r2SCAN+U+rVV10 predicts that a (100)-oriented surface of rubidium lithium molybdenum chloride Rb2LiMoCl6 (Fm-3m) has a γ_surf of 0.36 J/m2.
DFT-r2SCAN predicts that a (11-2)-oriented surface of hafnium zirconium oxide Hf3ZrO8 (P-1) has a γ_surf of 1.23 J/m2.